Relaxed structures from a DFT study of AlH(CH3)2 adsorbed on Al/Ni-terminated NiAl(110) precovered with 1.2 iPr-dad per nm²

They can include metastable forms and reference structures, such as a clean host or a free molecule. Learned potentials proposed many of the starting structures, and made any amorphous part.

A slab (Al57C18H39N4Ni56), relaxed in rev-vdW-DF2 with the first 56 atoms held:
174
Lattice="14.112 0 0 -4.704 11.6418 0 0 0 25" pbc="T T F"
Ni 0 0 6
Ni 7.056 0 6
Al 4.704 0.832 6
Al 11.76 0.832 6
Ni 2.352 1.663 6
Ni 9.408 1.663 6
Al 0 2.495 6
Al 7.056 2.495 6
Ni 4.704 3.326 6
Ni 11.76 3.326 6
Al 2.352 4.158 6
Al 9.408 4.158 6
Ni 0 4.989 6
Ni 7.056 4.989 6
Al -2.352 5.821 6
Al 4.704 5.821 6
Ni 2.352 6.652 6
Ni 9.408 6.652 6
Al 0 7.484 6
Al 7.056 7.484 6
Ni -2.352 8.316 6
Ni 4.704 8.316 6
Al 2.352 9.147 6
Al 9.408 9.147 6
Ni 0 9.979 6
Ni 7.056 9.979 6
Al -2.352 10.81 6
Al 4.704 10.81 6
Ni 3.528 0 8.037
Ni 10.584 0 8.037
Al 1.176 0.832 8.037
Al 8.232 0.832 8.037
Ni 5.88 1.663 8.037
Ni 12.936 1.663 8.037
Al 3.528 2.495 8.037
Al 10.584 2.495 8.037
Ni 1.176 3.326 8.037
Ni 8.232 3.326 8.037
Al -1.176 4.158 8.037
Al 5.88 4.158 8.037
Ni 3.528 4.989 8.037
Ni 10.584 4.989 8.037
Al 1.176 5.821 8.037
Al 8.232 5.821 8.037
Ni -1.176 6.652 8.037
Ni 5.88 6.652 8.037
Al 3.528 7.484 8.037
Al 10.584 7.484 8.037
Ni 1.176 8.316 8.037
Ni 8.232 8.316 8.037
Al -1.176 9.147 8.037
Al 5.88 9.147 8.037
Ni -3.528 9.979 8.037
Ni 3.528 9.979 8.037
Al 1.176 10.81 8.037
Al 8.232 10.81 8.037
Al 11.757 0.815 10.04
Al 0.001 2.486 10.03
Al 2.356 4.175 10.047
Ni 7.089 4.974 10.046
Al 4.73 5.832 10.04
Ni 9.413 6.647 10.04
Ni 2.368 6.654 10.017
Al 0.007 7.488 10.011
Ni -2.374 8.326 10.038
Ni 4.716 8.315 10.037
Ni 7.046 9.957 10.039
Al 4.687 10.808 10.014
Ni 7.006 0.009 10.082
Al 4.699 0.842 10.126
Ni 2.386 1.658 10.084
Ni 9.421 1.673 10.082
Al 7.063 2.497 10.136
Ni 4.708 3.324 10.093
Al 9.417 4.147 10.074
Ni -0.019 4.968 10.08
Al -2.347 5.816 10.054
Al 7.061 7.486 10.068
Al 2.352 9.149 10.06
Al 9.403 9.15 10.064
Ni 0.004 10.021 10.148
Al -2.377 10.794 10.063
Ni 9.415 11.617 10.057
Ni 11.746 3.323 10.161
Ni 12.954 1.653 11.942
Ni 1.168 3.322 11.943
Ni -1.107 6.671 11.935
Ni 1.174 8.266 11.942
Ni 5.823 11.585 11.943
Ni 3.57 5.04 11.951
Ni 10.525 5.104 12.013
Ni 5.859 6.681 12.002
Ni 8.267 8.369 12.048
Ni 3.579 9.954 11.954
Ni -1.241 11.527 12.024
Al 8.209 0.796 12.102
Al 1.142 0.858 12.134
Ni 5.881 1.634 12.127
Ni 8.288 3.422 12.114
Al 5.937 4.221 12.123
Al 1.215 5.81 12.146
Al 8.193 5.928 12.132
Al 10.604 7.473 12.11
Al -1.188 9.074 12.113
Ni -3.606 9.974 12.145
Al 8.15 10.853 12.127
Al 10.625 2.358 12.236
Al 3.492 2.604 12.185
Al 3.524 7.496 12.187
Al 5.896 9.133 12.207
Al -1.181 4.152 12.294
Al 1.281 10.75 12.371
N 4.482 1.854 13.664
N 9.668 3.188 13.68
H -3.432 10.326 13.653
C 3.703 0.651 13.925
C 10.281 4.528 13.922
Al 9.37 9.098 14.225
N -1.422 4.24 14.264
N 0.808 10.643 14.266
H 2.736 0.855 14.419
C -0.435 11.085 14.445
H 8.366 1.793 14.515
H 0.6 3.908 14.469
H 9.556 5.165 14.454
H 1.562 8.703 14.464
H 5.498 3.432 14.563
H 3.104 4.024 14.72
C 11.518 4.5 14.744
H 3.367 10.375 14.847
H 10.676 0.933 14.874
C 9.145 2.482 14.899
C 4.789 2.649 14.9
H -2.912 7.23 14.864
H 7.898 11.191 14.949
H 0.125 6.261 15.131
C 1.363 9.572 15.127
H -1.122 10.505 15.079
C -0.24 4.122 15.159
H 7.692 4.038 15.391
C 10.408 7.812 15.364
C 8.227 10.241 15.398
C 3.553 3.351 15.468
H 6.363 1.306 15.577
C 10.21 1.631 15.587
H -0.575 2.01 15.558
H 7.317 9.695 15.701
C 2.712 10.049 15.671
H 2.792 2.621 15.787
H 11.431 4.727 15.821
C 8.47 3.432 15.883
C 0.044 5.445 15.865
H 9.725 7.102 15.862
H -0.486 8.647 15.862
C 5.476 1.816 15.975
H 11.002 2.253 16.03
C -0.369 2.939 16.112
H -3.219 8.408 16.16
C 0.44 9.103 16.244
H 3.219 9.228 16.202
H 3.834 3.951 16.349
H 8.794 10.483 16.315
H 9.756 1.038 16.397
H 4.792 1.051 16.377
H 9.193 4.112 16.358
H 0.994 5.374 16.415
H 2.578 10.891 16.368
H -0.75 5.704 16.584
H 0.571 2.811 16.668
H 8.001 2.849 16.686
H 5.772 2.463 16.812
H -1.173 3.097 16.848
H 0.964 8.336 16.834
H 0.172 9.926 16.927

A slab (Al57C18H39N4Ni56), relaxed in rev-vdW-DF2 with the first 56 atoms held:
174
Lattice="14.112 0 0 -4.704 11.6418 0 0 0 25" pbc="T T F"
Ni 0 0 6
Ni 7.056 0 6
Al 4.704 0.832 6
Al 11.76 0.832 6
Ni 2.352 1.663 6
Ni 9.408 1.663 6
Al 0 2.495 6
Al 7.056 2.495 6
Ni 4.704 3.326 6
Ni 11.76 3.326 6
Al 2.352 4.158 6
Al 9.408 4.158 6
Ni 0 4.989 6
Ni 7.056 4.989 6
Al -2.352 5.821 6
Al 4.704 5.821 6
Ni 2.352 6.652 6
Ni 9.408 6.652 6
Al 0 7.484 6
Al 7.056 7.484 6
Ni -2.352 8.316 6
Ni 4.704 8.316 6
Al 2.352 9.147 6
Al 9.408 9.147 6
Ni 0 9.979 6
Ni 7.056 9.979 6
Al -2.352 10.81 6
Al 4.704 10.81 6
Ni 3.528 0 8.037
Ni 10.584 0 8.037
Al 1.176 0.832 8.037
Al 8.232 0.832 8.037
Ni 5.88 1.663 8.037
Ni 12.936 1.663 8.037
Al 3.528 2.495 8.037
Al 10.584 2.495 8.037
Ni 1.176 3.326 8.037
Ni 8.232 3.326 8.037
Al -1.176 4.158 8.037
Al 5.88 4.158 8.037
Ni 3.528 4.989 8.037
Ni 10.584 4.989 8.037
Al 1.176 5.821 8.037
Al 8.232 5.821 8.037
Ni -1.176 6.652 8.037
Ni 5.88 6.652 8.037
Al 3.528 7.484 8.037
Al 10.584 7.484 8.037
Ni 1.176 8.316 8.037
Ni 8.232 8.316 8.037
Al -1.176 9.147 8.037
Al 5.88 9.147 8.037
Ni -3.528 9.979 8.037
Ni 3.528 9.979 8.037
Al 1.176 10.81 8.037
Al 8.232 10.81 8.037
Al 11.757 0.814 10.04
Al 0.001 2.485 10.031
Al 2.356 4.174 10.047
Ni 7.089 4.973 10.046
Al 4.73 5.832 10.041
Ni 9.414 6.646 10.041
Ni 2.368 6.654 10.017
Al 0.007 7.487 10.011
Ni -2.373 8.325 10.038
Ni 4.717 8.315 10.037
Ni 7.047 9.956 10.039
Al 4.687 10.808 10.014
Ni 7.006 0.008 10.082
Al 4.7 0.841 10.126
Ni 2.386 1.657 10.083
Ni 9.421 1.673 10.082
Al 7.064 2.496 10.137
Ni 4.708 3.323 10.093
Al 9.418 4.147 10.074
Ni -0.018 4.968 10.08
Al -2.346 5.814 10.054
Al 7.062 7.485 10.068
Al 2.353 9.149 10.06
Al 9.404 9.149 10.065
Ni 0.005 10.02 10.148
Al -2.377 10.793 10.064
Ni 9.416 11.616 10.057
Ni 11.746 3.321 10.161
Ni 12.952 1.65 11.941
Ni 1.171 3.321 11.943
Ni -1.107 6.67 11.936
Ni 1.174 8.264 11.942
Ni 5.823 11.583 11.943
Ni 3.57 5.038 11.952
Ni 10.528 5.101 12.014
Ni 5.859 6.68 12.002
Ni 8.268 8.367 12.048
Ni 3.58 9.953 11.954
Ni -1.243 11.527 12.024
Al 8.21 0.794 12.103
Al 1.141 0.857 12.133
Ni 5.882 1.632 12.127
Ni 8.289 3.423 12.114
Al 5.937 4.221 12.123
Al 1.215 5.809 12.148
Al 8.193 5.927 12.132
Al 10.604 7.471 12.11
Al -1.188 9.072 12.113
Ni -3.606 9.972 12.147
Al 8.15 10.851 12.127
Al 10.624 2.356 12.238
Al 3.494 2.602 12.186
Al 3.525 7.495 12.186
Al 5.896 9.132 12.207
Al -1.181 4.15 12.289
Al 1.281 10.749 12.371
N 4.485 1.852 13.665
N 9.666 3.188 13.682
H -3.433 10.321 13.655
C 3.703 0.65 13.925
C 10.29 4.525 13.924
Al 9.369 9.094 14.226
N -1.417 4.215 14.261
N 0.802 10.635 14.264
H 2.737 0.856 14.42
H 1.566 8.698 14.448
C -0.439 11.081 14.443
H 8.349 1.807 14.512
H 0.602 3.854 14.451
H 9.571 5.167 14.456
H 5.508 3.424 14.567
H 3.116 4.028 14.719
C 11.527 4.48 14.745
H 10.652 0.928 14.882
C 9.132 2.489 14.899
C 4.794 2.645 14.902
H -2.918 7.222 14.867
H 3.355 10.375 14.879
H 7.873 11.174 14.946
C -0.233 4.066 15.149
C 1.352 9.557 15.12
H -1.129 10.502 15.074
H 0.166 6.199 15.159
H 7.691 4.058 15.383
C 10.404 7.807 15.366
C 8.223 10.233 15.399
H -0.601 1.953 15.508
C 3.561 3.353 15.467
H 6.36 1.294 15.584
C 10.186 1.628 15.593
H 7.325 9.676 15.716
C 2.69 10.034 15.689
H 2.796 2.627 15.786
H 11.442 4.694 15.825
H -0.503 8.612 15.812
C 8.461 3.446 15.879
C 0.072 5.371 15.878
H 9.718 7.099 15.863
C 5.473 1.807 15.979
H 10.979 2.243 16.044
C -0.375 2.866 16.079
H -3.222 8.401 16.162
C 0.415 9.066 16.216
H 3.194 9.21 16.217
H 3.843 3.953 16.348
H 8.794 10.493 16.309
H 4.785 1.045 16.377
H 9.721 1.037 16.399
H 9.188 4.12 16.357
H 1.021 5.276 16.426
H 2.541 10.866 16.396
H 0.568 2.71 16.624
H -0.717 5.63 16.602
H 7.983 2.868 16.681
H 5.769 2.453 16.818
H -1.17 3.022 16.825
H 0.934 8.292 16.8
H 0.133 9.876 16.91

A slab (Al57C18H39N4Ni56), relaxed in rev-vdW-DF2 with the first 56 atoms held:
174
Lattice="14.112 0 0 -4.704 11.6418 0 0 0 25" pbc="T T F"
Ni 0 0 6
Ni 7.056 0 6
Al 4.704 0.832 6
Al 11.76 0.832 6
Ni 2.352 1.663 6
Ni 9.408 1.663 6
Al 0 2.495 6
Al 7.056 2.495 6
Ni 4.704 3.326 6
Ni 11.76 3.326 6
Al 2.352 4.158 6
Al 9.408 4.158 6
Ni 0 4.989 6
Ni 7.056 4.989 6
Al -2.352 5.821 6
Al 4.704 5.821 6
Ni 2.352 6.652 6
Ni 9.408 6.652 6
Al 0 7.484 6
Al 7.056 7.484 6
Ni -2.352 8.316 6
Ni 4.704 8.316 6
Al 2.352 9.147 6
Al 9.408 9.147 6
Ni 0 9.979 6
Ni 7.056 9.979 6
Al -2.352 10.81 6
Al 4.704 10.81 6
Ni 3.528 0 8.037
Ni 10.584 0 8.037
Al 1.176 0.832 8.037
Al 8.232 0.832 8.037
Ni 5.88 1.663 8.037
Ni 12.936 1.663 8.037
Al 3.528 2.495 8.037
Al 10.584 2.495 8.037
Ni 1.176 3.326 8.037
Ni 8.232 3.326 8.037
Al -1.176 4.158 8.037
Al 5.88 4.158 8.037
Ni 3.528 4.989 8.037
Ni 10.584 4.989 8.037
Al 1.176 5.821 8.037
Al 8.232 5.821 8.037
Ni -1.176 6.652 8.037
Ni 5.88 6.652 8.037
Al 3.528 7.484 8.037
Al 10.584 7.484 8.037
Ni 1.176 8.316 8.037
Ni 8.232 8.316 8.037
Al -1.176 9.147 8.037
Al 5.88 9.147 8.037
Ni -3.528 9.979 8.037
Ni 3.528 9.979 8.037
Al 1.176 10.81 8.037
Al 8.232 10.81 8.037
Al 11.757 0.829 10.037
Ni 9.422 1.662 10.021
Al -0.009 2.483 10.023
Al 2.352 4.156 10.045
Al 9.404 4.156 10.007
Al 4.719 5.831 10.034
Ni 9.377 6.653 10.018
Ni 4.724 8.331 10.026
Ni 7.055 9.963 10.042
Al 4.714 10.809 10.045
Ni 2.365 11.629 10.037
Al 4.722 0.841 10.069
Ni 2.383 1.672 10.074
Al 7.063 2.491 10.072
Ni 11.772 3.34 10.078
Ni 7.042 4.976 10.086
Al -2.355 5.828 10.07
Ni 2.331 6.64 10.074
Al -0.008 7.483 10.078
Al 7.059 7.486 10.059
Ni -2.375 8.342 10.073
Al 2.348 9.12 10.086
Al 9.405 9.148 10.069
Ni -0.002 9.991 10.076
Al -2.355 10.83 10.105
Ni 9.41 11.601 10.054
Ni 4.72 3.314 10.186
Ni -0.014 5.003 10.176
Ni 12.907 1.669 11.948
Ni 1.12 3.293 11.938
Ni 8.295 3.357 11.942
Ni 10.515 4.934 11.934
Ni 3.575 5.026 11.937
Ni 6.048 1.495 12.025
Ni 5.906 6.653 11.971
Ni -1.315 6.82 12.037
Ni 8.23 8.342 12.043
Ni 3.601 9.974 11.981
Ni 5.886 11.637 11.972
Ni 3.628 0.049 12.065
Al 1.11 0.839 12.089
Al 10.51 7.426 12.104
Al 3.598 7.5 12.105
Ni 1.129 8.275 12.094
Al -1.215 9.241 12.098
Al 1.26 10.707 12.114
Al 8.17 10.844 12.13
Al 8.316 0.812 12.169
Al 10.58 2.474 12.174
Al 1.276 5.724 12.246
Al 8.234 5.833 12.171
Al 5.902 9.143 12.217
Ni -3.595 9.958 12.165
Al 3.42 2.595 12.254
Al -1.189 4.174 12.324
Al 5.879 4.153 12.334
N 3.917 1.38 13.66
N 0.811 6.918 13.675
H -3.283 10.053 13.679
C 5.367 1.379 13.942
C -0.65 6.894 13.954
Al 9.265 9.127 14.217
N 5.993 3.746 14.277
N -1.256 4.529 14.283
H 5.643 0.451 14.468
H 2.035 1.091 14.483
H 12.044 2.646 14.523
H 6.925 5.574 14.536
H 2.707 7.157 14.468
H -0.932 7.812 14.498
C 5.992 2.491 14.649
C -1.187 5.753 14.715
H 1.545 9.32 14.813
H -1.309 10.622 14.838
C 3.073 1.135 14.873
H 10.374 6.791 14.917
C 1.674 7.152 14.874
H 8.024 11.42 14.879
H 0.342 2.578 15.07
H 4.534 5.777 15.119
C 12.464 3.423 15.191
C 6.471 4.806 15.194
H 2.964 3.253 15.365
H 1.714 5.039 15.389
C 9.985 7.694 15.414
C 8.32 10.474 15.357
H 6.57 2.218 15.547
C 1.439 8.504 15.543
C -1.338 11.446 15.566
H 8.345 3.815 15.672
H 10.555 4.321 15.713
H -1.608 5.974 15.708
C -0.403 2.825 15.842
H 7.404 10.023 15.778
C 3.149 2.292 15.867
C 5.27 5.465 15.874
C 1.593 6.012 15.887
H 0.439 8.565 16.002
H 9.167 7.37 16.081
H 10.785 8.108 16.055
H -0.381 11.471 16.11
C 11.392 3.806 16.205
C 7.534 4.353 16.186
H 8.99 10.72 16.203
H 4.14 2.336 16.347
H 2.181 8.656 16.342
H -2.131 11.23 16.299
H -0.668 1.901 16.378
H 0.631 6.015 16.423
H 5.597 6.357 16.432
H 0.048 3.533 16.554
H 4.785 4.769 16.576
H 2.388 6.122 16.641
H 2.402 2.157 16.664
H 11.009 2.889 16.677
H 7.967 5.239 16.673
H 7.125 3.707 16.979
H 11.78 4.451 17.008

A slab (Al57C18H39N4Ni56), relaxed in rev-vdW-DF2 with the first 56 atoms held:
174
Lattice="14.112 0 0 -4.704 11.6418 0 0 0 25" pbc="T T F"
Ni 0 0 6
Ni 7.056 0 6
Al 4.704 0.832 6
Al 11.76 0.832 6
Ni 2.352 1.663 6
Ni 9.408 1.663 6
Al 0 2.495 6
Al 7.056 2.495 6
Ni 4.704 3.326 6
Ni 11.76 3.326 6
Al 2.352 4.158 6
Al 9.408 4.158 6
Ni 0 4.989 6
Ni 7.056 4.989 6
Al -2.352 5.821 6
Al 4.704 5.821 6
Ni 2.352 6.652 6
Ni 9.408 6.652 6
Al 0 7.484 6
Al 7.056 7.484 6
Ni -2.352 8.316 6
Ni 4.704 8.316 6
Al 2.352 9.147 6
Al 9.408 9.147 6
Ni 0 9.979 6
Ni 7.056 9.979 6
Al -2.352 10.81 6
Al 4.704 10.81 6
Ni 3.528 0 8.037
Ni 10.584 0 8.037
Al 1.176 0.832 8.037
Al 8.232 0.832 8.037
Ni 5.88 1.663 8.037
Ni 12.936 1.663 8.037
Al 3.528 2.495 8.037
Al 10.584 2.495 8.037
Ni 1.176 3.326 8.037
Ni 8.232 3.326 8.037
Al -1.176 4.158 8.037
Al 5.88 4.158 8.037
Ni 3.528 4.989 8.037
Ni 10.584 4.989 8.037
Al 1.176 5.821 8.037
Al 8.232 5.821 8.037
Ni -1.176 6.652 8.037
Ni 5.88 6.652 8.037
Al 3.528 7.484 8.037
Al 10.584 7.484 8.037
Ni 1.176 8.316 8.037
Ni 8.232 8.316 8.037
Al -1.176 9.147 8.037
Al 5.88 9.147 8.037
Ni -3.528 9.979 8.037
Ni 3.528 9.979 8.037
Al 1.176 10.81 8.037
Al 8.232 10.81 8.037
Al 11.757 0.828 10.037
Ni 9.42 1.661 10.021
Al -0.009 2.483 10.024
Al 2.354 4.157 10.045
Al 9.403 4.155 10.007
Al 4.719 5.831 10.034
Ni 9.376 6.653 10.018
Ni 4.724 8.331 10.026
Ni 7.055 9.963 10.042
Al 4.713 10.808 10.045
Ni 2.364 11.631 10.037
Al 4.721 0.842 10.07
Ni 2.383 1.673 10.075
Al 7.062 2.491 10.071
Ni 11.773 3.34 10.077
Ni 7.042 4.976 10.086
Al -2.354 5.829 10.071
Ni 2.331 6.641 10.074
Al -0.009 7.485 10.078
Al 7.059 7.486 10.059
Ni -2.375 8.343 10.074
Al 2.347 9.121 10.086
Al 9.404 9.148 10.07
Ni -0.002 9.992 10.076
Al -2.355 10.831 10.105
Ni 9.41 11.6 10.054
Ni 4.722 3.315 10.188
Ni -0.012 5.005 10.174
Ni 12.905 1.666 11.948
Ni 1.123 3.294 11.937
Ni 8.293 3.356 11.943
Ni 10.513 4.933 11.933
Ni 3.579 5.028 11.939
Ni 6.046 1.5 12.026
Ni 5.904 6.651 11.972
Ni -1.315 6.825 12.038
Ni 8.229 8.342 12.044
Ni 3.6 9.976 11.981
Ni 5.884 11.636 11.972
Ni 3.624 0.053 12.067
Al 1.109 0.841 12.092
Al 10.509 7.425 12.104
Al 3.596 7.502 12.103
Ni 1.125 8.277 12.095
Al -1.216 9.245 12.099
Al 1.259 10.711 12.113
Al 8.17 10.843 12.132
Al 8.314 0.813 12.17
Al 10.577 2.473 12.168
Al 1.279 5.726 12.245
Al 8.231 5.833 12.174
Al 5.9 9.142 12.218
Ni -3.596 9.956 12.165
Al 3.422 2.598 12.255
Al -1.188 4.174 12.308
Al 5.882 4.153 12.348
N 3.914 1.383 13.664
N 0.809 6.918 13.674
H -3.271 10.031 13.678
C 5.366 1.378 13.941
C -0.652 6.887 13.957
Al 9.265 9.127 14.219
N 6 3.739 14.297
N -1.254 4.518 14.262
H 5.638 0.446 14.463
H 2.031 1.108 14.49
H 12.182 2.581 14.468
H 2.705 7.164 14.464
H -0.937 7.8 14.507
H 7.008 5.524 14.585
C 5.989 2.484 14.661
C -1.185 5.738 14.709
H 1.541 9.327 14.803
H -1.323 10.629 14.842
C 3.07 1.144 14.878
H 10.387 6.795 14.909
C 1.672 7.159 14.872
H 8.061 11.439 14.881
H 4.589 5.851 15.001
C 12.452 3.406 15.157
C 6.471 4.795 15.224
H 0.38 2.706 15.316
H 2.974 3.263 15.371
H 10.425 4.143 15.364
H 1.711 5.048 15.396
C 9.966 7.68 15.41
C 8.342 10.488 15.361
C 1.435 8.512 15.536
H 6.553 2.204 15.566
C -1.347 11.454 15.57
H -1.605 5.946 15.705
C 5.26 5.523 15.809
H 7.42 10.054 15.786
C 3.154 2.3 15.872
H 8.261 3.735 15.872
C 1.593 6.023 15.889
C -0.47 2.923 15.98
C 11.225 3.735 15.999
H 9.13 7.326 16.04
H 0.434 8.574 15.993
H 10.735 8.093 16.089
H -0.388 11.474 16.111
H 9.018 10.725 16.204
C 7.434 4.317 16.303
H 2.176 8.668 16.335
H -2.139 11.242 16.305
H 4.145 2.34 16.352
H 0.633 6.03 16.429
H 5.59 6.41 16.371
H -0.737 2 16.516
H 10.858 2.812 16.475
H 4.699 4.862 16.488
H 2.39 6.136 16.64
H 2.407 2.17 16.67
H -0.158 3.682 16.715
H 11.44 4.459 16.801
H 7.863 5.195 16.806
H 6.933 3.707 17.072

A slab (Al57C18H39N4Ni56), relaxed in rev-vdW-DF2 with the first 56 atoms held:
174
Lattice="14.112 0 0 -4.704 11.6418 0 0 0 25" pbc="T T F"
Ni 0 0 6
Ni 7.056 0 6
Al 4.704 0.832 6
Al 11.76 0.832 6
Ni 2.352 1.663 6
Ni 9.408 1.663 6
Al 0 2.495 6
Al 7.056 2.495 6
Ni 4.704 3.326 6
Ni 11.76 3.326 6
Al 2.352 4.158 6
Al 9.408 4.158 6
Ni 0 4.989 6
Ni 7.056 4.989 6
Al -2.352 5.821 6
Al 4.704 5.821 6
Ni 2.352 6.652 6
Ni 9.408 6.652 6
Al 0 7.484 6
Al 7.056 7.484 6
Ni -2.352 8.316 6
Ni 4.704 8.316 6
Al 2.352 9.147 6
Al 9.408 9.147 6
Ni 0 9.979 6
Ni 7.056 9.979 6
Al -2.352 10.81 6
Al 4.704 10.81 6
Ni 3.528 0 8.037
Ni 10.584 0 8.037
Al 1.176 0.832 8.037
Al 8.232 0.832 8.037
Ni 5.88 1.663 8.037
Ni 12.936 1.663 8.037
Al 3.528 2.495 8.037
Al 10.584 2.495 8.037
Ni 1.176 3.326 8.037
Ni 8.232 3.326 8.037
Al -1.176 4.158 8.037
Al 5.88 4.158 8.037
Ni 3.528 4.989 8.037
Ni 10.584 4.989 8.037
Al 1.176 5.821 8.037
Al 8.232 5.821 8.037
Ni -1.176 6.652 8.037
Ni 5.88 6.652 8.037
Al 3.528 7.484 8.037
Al 10.584 7.484 8.037
Ni 1.176 8.316 8.037
Ni 8.232 8.316 8.037
Al -1.176 9.147 8.037
Al 5.88 9.147 8.037
Ni -3.528 9.979 8.037
Ni 3.528 9.979 8.037
Al 1.176 10.81 8.037
Al 8.232 10.81 8.037
Ni 0.02 4.979 10.02
Ni 7.078 4.979 10.02
Al -2.336 5.831 10.04
Al 4.722 5.83 10.041
Ni 2.36 6.648 10.021
Ni 9.415 6.646 10.025
Al 0.001 7.479 10.041
Al 7.055 7.478 10.037
Ni -2.352 8.315 10.01
Ni 4.7 8.314 10.006
Al 2.341 9.138 10.05
Al -2.362 10.815 10.031
Al 4.692 10.815 10.031
Ni 14.068 -0.001 10.103
Al 4.692 0.832 10.123
Al 11.745 0.831 10.127
Ni 2.378 1.67 10.092
Ni 9.433 1.673 10.092
Al -0.014 2.478 10.08
Al 7.041 2.478 10.081
Ni 4.695 3.317 10.081
Ni 11.752 3.316 10.081
Al 2.356 4.17 10.052
Al 9.413 4.171 10.055
Al 9.399 9.139 10.052
Ni 0.009 10.012 10.143
Ni 2.306 11.638 10.107
Ni 7.066 10.014 10.151
Ni -3.514 9.939 11.935
Ni 3.531 9.938 11.937
Ni 1.184 3.348 11.975
Ni 8.241 3.347 11.976
Ni 3.568 5.038 11.955
Ni 10.626 5.039 11.956
Ni -1.151 6.65 11.983
Ni 5.905 6.652 11.985
Ni 1.171 8.268 11.96
Ni 8.222 8.258 11.951
Ni -1.236 11.519 12.05
Al 1.167 0.843 12.124
Al 8.215 0.848 12.122
Ni 5.874 1.635 12.102
Ni 12.938 1.624 12.099
Al -1.126 4.209 12.094
Al 5.93 4.21 12.094
Al -1.191 9.069 12.141
Al 5.855 9.07 12.127
Ni 5.792 11.528 12.057
Al 3.489 2.607 12.198
Al 10.553 2.606 12.203
Al 1.209 5.813 12.182
Al 8.262 5.809 12.199
Al 3.533 7.484 12.171
Al 10.594 7.484 12.175
Al 1.267 10.748 12.386
Al 8.333 10.752 12.366
N 4.509 1.846 13.649
N 11.591 1.847 13.648
C 3.768 0.62 13.958
C 10.821 0.647 13.966
N 7.892 10.609 14.273
N 0.889 10.665 14.322
H 5.19 3.65 14.412
H 12.41 3.597 14.406
H 8.779 8.738 14.397
H 2.807 0.832 14.456
H 9.874 0.88 14.479
C 6.699 11.109 14.543
H 1.806 8.821 14.589
C -0.306 11.141 14.605
C 4.874 2.675 14.841
C 11.983 2.667 14.84
H 3.497 10.6 14.777
H 6.89 1.887 14.971
H -3.676 10.471 14.969
H -0.186 1.721 15.051
H 9.995 3.539 15.07
C 8.483 9.537 15.107
H 2.843 3.395 15.162
H 0.471 6.335 15.151
H 3.662 7.374 15.23
C 1.571 9.703 15.216
H 0.608 4.58 15.268
H 6.054 10.584 15.264
H -0.908 10.647 15.384
C 6.047 2.119 15.639
H 4.697 5.998 15.589
H 6.649 8.477 15.642
C 13.07 2.009 15.681
C 3.672 2.956 15.746
C 10.783 3.085 15.692
C 9.767 10.07 15.747
C 2.9 10.322 15.661
C 0.669 5.512 15.857
C 3.943 6.672 16.031
H -0.171 8.702 16.092
C 7.538 8.912 16.124
H 12.688 1.108 16.186
H 5.762 1.205 16.181
H 3.299 2.049 16.244
H 10.353 2.232 16.24
H 10.294 9.256 16.268
H 3.477 9.595 16.251
H 2.732 11.222 16.271
H 6.38 2.862 16.382
H 11.105 3.829 16.435
C 0.74 9.234 16.404
H -0.694 2.707 16.457
H 9.548 10.871 16.47
H 3.986 3.643 16.55
H -0.157 5.483 16.588
H 8.068 8.095 16.635
Al 2.416 5.657 16.747
H 4.456 7.24 16.826
H 7.212 9.63 16.895
H 1.346 8.536 17
H 0.458 10.067 17.068
H 2.566 5.033 18.216
